Computed values

1. HfTiN2Cl2 (P21/m): r2SCAN+rVV10 volume 16 Å³ per atom
2. Li2Ti2O5 (P4/nmm): HSE06 volume 11 Å³ per atom
3. Li17Cr7O24 (C2): r2SCAN volume 8 Å³ per atom
4. Tl2HgSb2Te5 (R3m): r2SCAN+rVV10 volume 34 Å³ per atom